Computed values

| Crystal | System | Method | Remark | Standard reduction potential vs SHE [V] |
|---|---|---|---|---|
| aqueous half-reaction [Sn(C2O4)(OH)4]²⁻ + 2 H⁺ + 2 e⁻ ⇌ [Sn(C2O4)(OH)2]²⁻ + 2 H2O | ligand, in any protonation state: oxalate | PBE0-D3(BJ)/SMD//B3LYP-D4 with 12 explicit outer waters | the method's mean absolute error on like measurements is 0.19 V | 0.06 |
| aqueous half-reaction [RuF4(H2O)2] + e⁻ ⇌ [RuF4(H2O)2]⁻ | - | LC-ωPBE-D3(BJ)/SMD//B3LYP-D4 with no outer waters and a literature proton hydration energy | the same calculation in ωB97M-V/SMD missed its lab check; the method's mean absolute error on like measurements is 0.44 V | 0.65 |
| aqueous half-reaction [Cu(C4H13N3)(H2O)2]²⁺ + e⁻ ⇌ [Cu(C4H13N3)(H2O)]⁺ + H2O | ligand, in any protonation state: diethylenetriamine | r2SCAN-D4/SMD//B3LYP-D4 with 12 explicit outer waters | the method's mean absolute error on like measurements is 0.30 V | -0.58 |
| the aqueous half-reaction [MoO3(OH)]⁻ + H2O + H⁺ + e⁻ ⇌ [MoO(OH)4]⁻ | - | r2SCAN-D4/SMD//B3LYP-D4 with 12 explicit outer waters | the method's mean absolute error on like measurements is 0.30 V | -0.42 |
| aqueous half-reaction [Cu(NH3)(H2O)4]²⁺ + e⁻ ⇌ [Cu(NH3)(H2O)2]⁺ + 2 H2O | - | ωB97M-V/C-PCM//B3LYP-D4 with no outer waters and a literature proton hydration energy | the same calculation in ωB97M-V/SMD missed its lab check | 1.06 |
| aqueous half-reaction [SnF3(OH)3]²⁻ + 2 H⁺ + 2 e⁻ ⇌ [SnF3(OH)]²⁻ + 2 H2O | - | DLPNO-CCSD(T)/CBS//B3LYP-D4 plus ωB97M-V/SMD solvation with no outer waters | the same calculation in ωB97M-V/SMD missed its lab check; the method's mean absolute error on like measurements is 0.29 V | -0.16 |
| aqueous half-reaction [Ce(HO2)2(H2O)5]²⁺ + e⁻ ⇌ [Ce(HO2)2(H2O)5]⁺ | ligand, in any protonation state: peroxide | LC-ωPBE-D3(BJ)/SMD//B3LYP-D4 with no outer waters and a literature proton hydration energy | the same calculation in ωB97M-V/SMD missed its lab check; the method's mean absolute error on like measurements is 0.44 V | 1.39 |
| half-reaction [RuF(OH)₂(H₂O)₃]⁺(aq) + e⁻ → [RuF(OH)₂(H₂O)₃](aq) | - | ωB97M-V/C-PCM//B3LYP-D4 with no outer waters and a literature proton hydration energy | the same calculation in ωB97M-V/SMD missed its lab check | 1.08 |